Computed values

Pnma BaCl2(100) on Pm-3m BaSnO3(100) by r2SCAN+rVV10 with HSE06 band edges => valence band offset (BaCl2 relative to BaSnO3) 0.240 eV, conduction band offset (BaCl2 relative to BaSnO3) 3.91 eV